DFT results

GGA-PBEsol predicts that Br6 La1 Rb3 (space group C2/m) (using the Rb3LaCl6 cell parameters) has a lowest q = 0 optical phonon frequency ν_opt (minus sign if imaginary) of -34.70 cm⁻¹, a mean high-frequency relative permittivity of 3.037 and an orientationally averaged refractive index in the long-wavelength limit of 1.743.